Simulation summary

Crystal & System & Theory & Remark & Result \\
\hline
bare buckled-dimer Si(100), p(2×2) cell, following iodine adsorption to 1.7 × 10¹⁴ cm⁻² & reaction HI(g) → I(surface) + 1/2 H2(g), surface area of 1.18 nm² per cell & HSE06//r2SCAN+rVV10 & r2SCAN+rVV10 missed its lab check on metals & mean reaction energy between zero coverage and this coverage -1.76 eV \\
Ge(111), with one Cl on each top Ge atom, after adsorbing 9.6 Cl per nm² & reaction 1/2 Cl2(g) → Cl(surface), 1.25 nm² cell & rev-vdW-DF2//r2SCAN+rVV10 & r2SCAN+rVV10 missed its lab check on metals; a rebuilt layer, which a real surface needn't reach & mean reaction energy between zero coverage and this coverage -1.11 eV; ΔE$_{r}$ averaged over the coverage interval starting at 6.4 nm⁻² and ending at this coverage -1.23 eV \\
rearranged form of bare monoclinic ZrO2(001), after replacing 8.4 O per nm² by S & reaction O(surface) + H2S(g) → S(surface) + H2O(g), surface area of 1.07 nm² per cell & RPBE//r2SCAN+rVV10 & not checked against measurements; a rebuilt layer, which a real surface needn't reach & mean reaction energy between zero coverage and this coverage 0.39 eV; ΔE$_{r}$ averaged over the coverage interval starting at 5.6 nm⁻² and ending at this coverage 0.88 eV \\
AlN(0001) carrying 0.75 F per outermost Al atom, with 6.0 N/nm² each replaced by 3 F & reaction N(surface) + 3 HF(g) → 3 F(surface) + NH3(g), surface area of 1.00 nm² per cell & HSE06//r2SCAN+rVV10 & not checked against measurements; a rebuilt layer, which a real surface needn't reach; the polar slab has an unscreened field & mean reaction energy between zero coverage and this coverage -3.88 eV; ΔE$_{r}$ averaged over the coverage interval starting at 4.0 nm⁻² and ending at this coverage -3.52 eV \\